Calculated properties

BiGaAsSb [R3m] by DFT (LDA) → DOS near E$_{F}$ (about ±0.2 eV) 0.541 states/eV per atom
TaHfCN [R3m] by DFT-r2SCAN → DOS near E$_{F}$ (about ±0.2 eV) 0.280 states/eV per atom, ⟨v$_{F}$⟩ 8.064 10⁵ m/s
Ti$_{2}$AuCuSi$_{4}$ [P$\bar{4}$m2], at 10 GPa by DFT-PBEsol → DOS near E$_{F}$ (about ±0.2 eV) 0.439 states/eV per atom
ZrIn [Pm$\bar{3}$m] by DFT-PBEsol → DOS near E$_{F}$ (about ±0.2 eV) 1.304 states/eV per atom, ⟨v$_{F}$⟩ 3.191 10⁵ m/s
ZrTaMn [Imma], under biaxial strain of -2% in the (010) plane by DFT-PBEsol → DOS near E$_{F}$ (about ±0.2 eV) 0.779 states/eV per atom
Co$_{2}$NiAl [I4/mmm] by revPBE → DOS near E$_{F}$ (about ±0.2 eV) 1.196 states/eV per atom, ⟨v$_{F}$⟩ 2.265 10⁵ m/s, spin polarisation near the Fermi level -70.63 %, largest single-site spin moment (m$_{max}$) 1.359 μB
ZrTiN$_{2}$ [P4/mmm] by DFT (LDA) → DOS near E$_{F}$ (about ±0.2 eV) 0.427 states/eV per atom, ⟨v$_{F}$⟩ 7.105 10⁵ m/s
In$_{4}$BAsSb$_{4}$ [R$\bar{3}$m] by DFT-PBEsol → DOS near E$_{F}$ (about ±0.2 eV) 0.507 states/eV per atom
FeCoB [Ima2], under biaxial strain of -0.75% in the (001) plane by DFT-PBEsol → DOS near E$_{F}$ (about ±0.2 eV) 0.732 states/eV per atom, spin polarisation near the Fermi level -23.34 %, largest single-site spin moment (m$_{max}$) 1.874 μB, E$_{strained}$ − E$_{unstrained}$ 1.442 meV atom⁻¹, mean biaxial stress (tension positive) -3.548 GPa
Ta [Im-3m] by DFT-PBE → DOS near E$_{F}$ (about ±0.2 eV) 1.351 states/eV per atom, ⟨v$_{F}$⟩ 5.870 10⁵ m/s
Ag$_{5}$NiSn$_{2}$ [Pmm2], +2% uniaxial strain parallel to [100] by DFT-PBE → DOS near E$_{F}$ (about ±0.2 eV) 0.354 states/eV per atom
ZrTiSe4 [P-3m1], on the lattice of ZrTiS4 by LAK → DOS near E$_{F}$ (about ±0.2 eV) 0.153 states/eV per atom
TiCr$_{2}$Ge$_{6}$ [C222], under biaxial strain of -4.5% in the (001) plane, other dimensions fixed by DFT-PBE → DOS near E$_{F}$ (about ±0.2 eV) 0.374 states/eV per atom, spin polarisation near the Fermi level -16.55 %, largest single-site spin moment (m$_{max}$) 0.882 μB, E$_{strained}$ − E$_{unstrained}$ 66.44 meV atom⁻¹, mean biaxial stress (tension positive) -17.60 GPa
Pb$_{2}$FeNbO$_{6}$ [P4/mmm], strained +1.5% in shear between [001] and [100] by DFT-PBEsol → DOS near E$_{F}$ (about ±0.2 eV) 0.321 states/eV per atom, spin polarisation near the Fermi level -48.96 %, largest single-site spin moment (m$_{max}$) 2.924 μB, E$_{strained}$ − E$_{unstrained}$ 0.688 meV atom⁻¹, tangential stress 1.190 GPa [experimental value: unstrained PbFe0.5Nb0.5O3 (alloy, rhombohedral perovskite, R3): ordered moment 0.8 μB (polycrystal, for Fe, 77 K, neutron diffraction)]
Ga$_{3}$AlN$_{2}$AsP [Cm], under biaxial strain of +1.5% in the (010) plane, other dimensions fixed by vdW-DF-cx → DOS near E$_{F}$ (about ±0.2 eV) 0.089 states/eV per atom
TiWNi3Al3 [R3m], +3.6% shear strain between [11-20] and [0001] by DFT-PBEsol → DOS near E$_{F}$ (about ±0.2 eV) 0.471 states/eV per atom, E$_{strained}$ − E$_{unstrained}$ 2.661 meV atom⁻¹, tangential stress 1.801 GPa